First-principles data

HSE06+D3(BJ) run on Hf2=O• dangling bond near the a-HfO2/1L WS2 interface, 1.2 Å into the amorphous HfO2 from interface 1 (remark: one site in one model; one charge is only metastable; the glass itself may hold the carrier; this method missed its lab check; includes rebonding) finished: vertical level above valence band of monolayer WS2 (charge 0 to -1) = 1.33 eV, reorganisation energy released in charge state -1 after vertical charge transition from 0 = 1.71 eV, ΔQ (0/-1) = 10.9 amu^½ Å